rev-vdW-DF2 predicts that HCO adsorbed on Ru(10-15) precovered with 2.4 Me-amd per nm² (1.69 nm² cell, Me-amd: N,N'-dimethylacetamidinate) (remark: this method missed its lab check on clean surfaces; an adsorbed state may be short-lived) has a formation energy referenced to gas-phase CH4, H2O and H2 of 0.83 eV.